DFT results

crystal  symmetry  system  functional  remark  result
RhAl  Pm-3m  cleavage along the (110) plane, cleaved between atomic layers 2.10 Å apart, each surface terminated by both Rh and Al  DFT-r2SCAN  -  broken-bond density 63.9 per nm²; P-wave modulus perpendicular to the plane 376 GPa
elementary step NH$_{3}$* + O* ⟶ NH$_{2}$* + OH* on O-precovered Ru(0001) at 5.9 O per nm²  -  in-plane cell area 1.02 nm²  harmonic transition-state theory on optB88-vdW//rev-vdW-DF2  the same calculation in rev-vdW-DF2 missed its lab check on clean surfaces' barriers  log10 of the forward reaction rate per site in s⁻¹ at unit coverages and 200 °C 0.2; log10 of the forward reaction rate per site in s⁻¹ at unit coverages and 300 °C 2.5; log10 of the forward reaction rate per site in s⁻¹ at unit coverages and 400 °C 4.1; log10 of the site-normalized backward rate constant in s⁻¹ at unit coverages, 300 °C 9.8
α-cristobalite SiO$_{2}$(101) with single silanols (one OH per surface Si) at 4.9 per nm²  -  reaction O-AlMe(OiPr)* + H2O → O-Al(OH)(OiPr)* + CH4 (co-reactant's ligand exchange; following O-H* + AlMe2(OiPr) → O-AlMe(OiPr)* + CH4; the grafted Al is bonded to one O and one OH of the surface), A = 1.63 nm² per surface cell  transition-state theory on RPBE//r2SCAN+rVV10  r2SCAN+rVV10 missed its lab check on barriers; a lower path may exist  lg(k/s⁻¹), adsorbed state → TS, at 300 °C 3.5; lg(k/s⁻¹), adsorbed state → TS, at 400 °C 4.9
polar orthorhombic (Pca21) HfO2 with Si on 6.25% of the cation sites  -  clamped to the polar phase's (111) plane at 0% biaxial strain, in its own lowest orientation, one quasi-random Hf30Si2O64 cell  HSE06 on r2SCAN+rVV10 geometries  not checked against measurements  total energy relative to the ferroelectric orthorhombic (Pca2_1) film 0.0 meV per formula unit
11 atomic layers of N-terminated rocksalt TiN(111) between CsCl-type RuAl(110) leads  -  bottom-to-top order, 6:10:6 commensurate interface supercell (surface cells per layer), max. strain 1.6%, layer-to-layer twist of close-packed rows 19°, then 19°  DFT-r2SCAN  an idealized interface  sum of net atomic Bader charges in the bottom RuAl per unit area 8.1 e/nm²; Q$_{Bader}$/A of the TiN -16.0 e/nm²; Q$_{Bader}$/A of the upper RuAl 7.9 e/nm²
*CH$_{3}$N → *CH$_{2}$N + *H on Mo$_{5}$Si$_{3}$(110) (Si-terminated)  -  -  optB88-vdW//rev-vdW-DF2  the same calculation in rev-vdW-DF2 missed its lab check  E$_{TS}$ − E$_{IS}$, with the adsorbed reactant as initial state 1.14 eV
diamond cubic Si  -  Au–C defect pair (Au$_\text{Si}$–C$_\text{Si}$), charge 0, spin 1/2, about Cs symmetry, nucleus: Si with 4 Si at 2.35 to 2.37 Å, 3.88 Å from the atom with the most spin, mean of 2 alike  DFT-HSE06  the isotropic part lacks core polarization  ²⁹Si A-tensor principal component of least magnitude -19.1 MHz; intermediate-magnitude principal value of the ²⁹Si hyperfine tensor -19.7 MHz; ²⁹Si HF tensor principal value A$_{ii}$ (largest in magnitude) -33.5 MHz
vapor-phase conversion of SiHCl$_{3}$ and Al(CH$_{3}$)$_{3}$ into SiCl$_{3}$CH$_{3}$ and AlH(CH$_{3}$)$_{2}$ by exchange of ligands  -  -  PW6B95-D3(BJ)//ωB97X-D3(BJ)  not checked against measurements  heat of reaction ΔH at 298 K -17.9 kJ mol⁻¹
first transition state (TS1) of aqueous Si–N bond cleavage by H2O, assisted by H$_{3}$PO$_{4}$, in the Si(NH$_{2}$)$_{2}$(OH)-N(SiH$_{3}$)$_{2}$ cluster model of silicon nitride  -  3 further explicit waters, etchant at 1 mol/L, associative path; at this point: Si-O forms  ωB97M-V/SMD//B3LYP-D4  -  Si-N Wiberg bond order (bond to the leaving group) 0.76; central Si atomic charge (IAO) 1.79 e; IAO charge on the leaving N -1.33 e; Si-O Wiberg bond order (forming bond) 0.12
V_O with 2 added H near the a-Al$_{2}$O$_{3}$/a-SiO$_{2}$ interface  -  1.2 Å from interface 1 on the amorphous Al$_{2}$O$_{3}$ side  DFT-HSE06  one site in one model; a nearby site is lower; a lower state of another sort isn't counted; includes a wider rearrangement of the stack; a lower structure may be missing; not checked against measurements  energy change on passivation, atoms exchanged with H$_{2}$ molecules, Fermi level at midgap of amorphous Al$_{2}$O$_{3}$ (negative if exothermic) -0.35 eV
Nb$_{2}$N  P-31m  Ni solute, chemical potentials bounded by the elemental phases or spontaneous vacancy formation, competing compounds not considered  RPBE on r2SCAN geometries  the same calculation in r2SCAN missed its lab check  activation energy for Nb-vacancy-mediated diffusion at equilibrium under Nb-rich conditions, referenced to the most stable site 5.11 eV; equilibrium E$_{a}$ for Nb-vacancy-assisted diffusion from the ground-state site, N-rich 3.89 eV
electron-induced cleavage of a free Sb(OH)$_{2}$ molecule into neutral Sb(OH), the OH⁺ fragment ion and 2 outgoing electrons  -  -  ωB97M-V//ωB97X-D3(BJ)  not checked against measurements  0 K thermochemical limit for the reaction 16.37 eV
product complex (PC) for the ligand exchange RhCl(PF3)2(g) + Al(CH3)3(g) → Rh(CH3)(PF3)2(g) + Al(CH3)2Cl(g)  -  singlet  r2SCAN-D4//ωB97X-D3(BJ)  not checked against measurements  enthalpy relative to the separated reactants at 298 K -187.8 kJ mol⁻¹
V_O defect in the interface region of a-SiO$_{2}$ on a-InGaZnO$_{4}$, interface model 2  -  mixed Ga/Zn coordination (2 Ga, 1 Zn), 3.2 Å inside a-InGaZnO$_{4}$ from interface 1  DFT-HSE06  one site in one model; a metastable level; the glass itself may hold the carrier; a nearby site is lower; a lower state of another sort isn't counted; not converged with the cell's size; a lower structure may be missing; this method missed its lab check  +2/+1 CTL referenced to the VBM of amorphous InGaZnO$_{4}$ 2.47 eV; trap depth below the conduction band of amorphous InGaZnO$_{4}$, +2/+1 transition 0.15 eV; +2/+1 CTL referenced to the VBM of amorphous SiO$_{2}$ 3.93 eV; trap depth below the conduction band of amorphous SiO$_{2}$, +2/+1 transition 3.54 eV
a-InGaZnO$_{4}$ with an OH site density of 6.9 sites/nm²  -  reaction O-H* + Hf(NMe2)4 → O-Hf(NMe2)3* + HNMe2 (Hf(NMe2)4 = tetrakis(dimethylamido)hafnium) at a full inhibitor layer of butanethiol (bound by BuSH + OH* → C4H9S* + H2O; 5.2 per nm²), A = 1.16 nm² per cell  rev-vdW-DF2//r2SCAN+rVV10  not checked against measurements; from a constrained structure, not a true saddle; one patch of a glass that a learned potential made; the slab has a lower form  saddle-point energy relative to the isolated reactants 4.81 eV; activation barrier relative to the adsorbed state 5.48 eV; shift of the transition-state energy by the inhibitor, inhibited less uninhibited surface, each at its best site 6.44 eV
wurtzite AlN doped with 8.33% In on the cation sites  -  zero external stress, single Al$_{44}$In$_{4}$N$_{48}$ SQS cell, lowest-lying free (unconstrained) switching path found, 48-f.u. cell  r2SCAN+rVV10  -  cell volume per cation at the saddle point 21.93 Å³; c/a at the transition state 1.622; computed E$_{gap}$ (at the transition state) 3.70 eV
rock-salt MgO  -  B replacing O, 1×10²⁰ cm⁻³ defects in the +3 charge state, B displaced on relaxation into an interstitial–vacancy-like pair, without phonon–carrier scattering  PBEsol (partly with r2SCAN force constants) + T-matrix and Boltzmann transport  the same calculation in r2SCAN missed its lab check on dopants that give free carriers; the defect's scattering is probably a little low  relative reduction in κ$_{ph}$ (300 K) 37 %; extra thermal resistivity at T = 300 K 11 m K/kW
O_i in a-In-Ga-Zn-O (In:Ga:Zn = 2:1:3)  -  at a site where it rests at charge 0 as a peroxide ion, with O bonded to Zn at 2.01 Å, Zn at 2.01 Å, Zn at 2.05 Å, and O bonded to Zn at 1.92 Å, In at 2.20 Å, Fermi level at the conduction band minimum, against ½O2  HISS  a learned potential made the glass; not checked against measurements, and a related check on crystals missed; a single hole may be bound too weakly; one site in one model  E$_{form}$, charge state -1 -0.12 eV
overlayer of CO on Al-terminated Al$_{3}$Ta(110)  -  in-plane cell area 1.4 nm²  r2SCAN+rVV10//rev-vdW-DF2  not checked against measurements  coverage-averaged adsorption energy at 12.9/nm², per adsorbate, negative when stable -0.72 eV
aqueous cleavage of the Si-O bond of Si(CH3)3-OSi(OH)3 (a cluster model of a silylated oxide or low-k film) by HF2⁻ with NH4⁺  -  direct mechanism with no adduct intermediate, 3 additional explicit waters, preformed etchant complex at 1 mol/L  ωB97M-V/SMD//B3LYP-D4  this method missed its lab check; the change with temperature is unreliable  largest free energy barrier at 80 °C measured from the reactants or any preceding minimum 86.4 kJ mol⁻¹; log10 k (Eyring, per bond, k in s⁻¹, 80 °C, 1 M preassociated etchant) 0.1
OSG network (SiCOH) of composition Si$_{27}$C$_{18}$O$_{45}$H$_{54}$ with 1.5 silicon atoms per CH3 group  -  reaction Si-O + CH3OH → Si-OCH3 + H-O of one molecule with one Si-O bond, site selected as typical, Si–O distance 1.62 Å, first shell of 3 O and 1 C for the attacked Si and 2 Si for the leaving O, Si–O–Si = 150°  rev-vdW-DF2 on r2SCAN+rVV10 geometries  not checked against measurements; the glass is a bond-switching model  energy of the pre-reaction complex relative to the gas-phase molecule and the bare glass -0.35 eV
TiN(111), with a full layer of NH in the places of the next N  -  RuO4 adsorbed, 0.93 nm² cell, gas at 10 Pa  transition-state theory on r2SCAN+rVV10  not checked against measurements; a structure isn't fully relaxed; includes a rearrangement of the surface  log10(equilibrium coverage) of the molecularly adsorbed species at 250 °C, as a fraction of sites and with reactions neglected 0.0
hydroxylated wurtzite ZnO(0001) bearing 5.6 μ-OH per nm², after Br replaced 5.5 OH per nm²  -  reaction OH(surface) + 1/2 Br2(g) → Br(surface) + 1/2 O2(g) + 1/2 H2(g), surface area of 1.08 nm² per cell  rev-vdW-DF2//r2SCAN+rVV10  not checked against measurements; the polar slab has an unscreened field  mean reaction energy between zero coverage and this coverage 0.89 eV
α-Al$_{2}$O$_{3}$  R-3c  Br replacing O, charge +1, atom: O with 4 Al at 1.75 to 2.07 Å, 3.9 Å from the defect  PBEsol ΔSCF on r2SCAN geometries  such values missed their lab check  ΔBE(O 1s) vs. defect-free bulk 0.75 eV
decomposition of adsorbed HCN to adsorbed CN and adsorbed H on silicon-terminated TiSi(210) (indexed with b < c < a)  -  -  r2SCAN+rVV10//rev-vdW-DF2  the same calculation in rev-vdW-DF2 missed its lab check  E$_{TS}$ − E$_{IS}$, with the adsorbed reactant as initial state 1.14 eV; transition-state energy relative to the gas-phase reactant -0.78 eV
CH$_{3}$CHO(ads) → CH$_{3}$CO(ads) + H(ads) on CoSi$_{2}$(110) with mixed Co/Si termination  -  -  optB88-vdW//rev-vdW-DF2  the same calculation in rev-vdW-DF2 missed its lab check  E$_{TS}$ − E$_{IS}$, with the adsorbed reactant as initial state 0.87 eV; transition-state energy relative to the gas-phase reactant -0.97 eV
gas-phase dissociation MoMeF3⁻ → MoF3⁻ + CH3  -  -  ωB97M-V//ωB97X-D3(BJ)  not checked against measurements; a ground state's spin is unsure  ΔE$_{diss}$(0 K) 2.41 eV
a-InGaO (In:Ga = 3:1)  -  O atom (neighbours In at 2.05 Å (which has 4 O), In at 2.11 Å (6 O), In at 2.13 Å (4 O); 2.97 Å from the defect) at an O vacancy holding one H (charge -1; as H on metal; the missing O was bonded to 2 In and 1 Ga; nearest metals In at 2.0 Å, In at 2.0 Å, In at 3.4 Å, In at 3.4 Å and In at 3.5 Å)  LAK on r2SCAN geometries  such values missed their lab check; a learned potential made the glass; metals trap two of the electrons, and in HSE06 such forms are almost never as stable as charge +1  ¹⁷O NMR quadrupolar coupling parameter C_Q 4.79 MHz; quadrupolar asymmetry parameter η$_{Q}$ 0.35
vapor-phase conversion of Rh(CH$_{2}$CHCH$_{2}$)$_{3}$ and Si$_{2}$H$_{6}$ into RhH(CH$_{2}$CHCH$_{2}$)$_{2}$ and CH$_{2}$CHCH$_{2}$SiH$_{2}$SiH$_{3}$ by exchange of ligands  -  -  ωB97X-D3(BJ)  -  ΔS‡ (298 K, 1 bar, singlet path, vs. separated reactants) -165.1 J/(mol K); ZPE correction to the singlet barrier height measured from the isolated reactants 3.8 kJ mol⁻¹
B$_{2}$H$_{6}$/Ta(110), clean surface  -  coverage 0.81 per nm², reacted: split into 2 × BH2 (on Ta) and 2 × H (on Ta), 4 B-H bonds opened  RPBE  -  shortest B_ads–Ta_surf bond distance 2.30 Å
a-InGaO (In:Ga = 2:1)  -  In atom (neighbours O at 2.15, 2.16, 2.19, 2.20 and 2.32 Å; nearest metal In at 3.09 Å; 2.14 Å from the defect) with the most spin in its sphere at an O vacancy (charge +1; the missing O was bonded to 4 In; nearest metals In at 2.1 Å, In at 2.2 Å, In at 2.3 Å, In at 2.7 Å and Ga at 3.6 Å)  LAK on r2SCAN geometries  not checked against measurements; a learned potential made the glass; the isotropic part lacks core polarization; this form is never the stable one in HSE06  Fermi contact term for ¹¹⁵In 1927 MHz; A$_{min}$(¹¹⁵In) (hyperfine principal value of smallest magnitude) 1852 MHz; intermediate-magnitude principal value of the ¹¹⁵In hyperfine tensor 1854 MHz; strongest principal hyperfine coupling to the indium-115 nucleus 2074 MHz
a free-standing (001) film of 4 cation layers cut from polar orthorhombic (Pca21) ZrO2  -  polar axis c, with 2 × (O replaced by 2 F) on each face per 27 Å² cell, faces named by its polarization as cut  one-shot HSE06 on r2SCAN+rVV10 orbitals and geometries  not checked against measurements; the film left that phase as it relaxed, and what it became depends on the search; rough, as the bare film leaves this phase  formation energy of the F-substituted slab from the clean slab and HF with loss of H$_{2}$O, per O replaced by 2 F (negative if favourable) -2.346 eV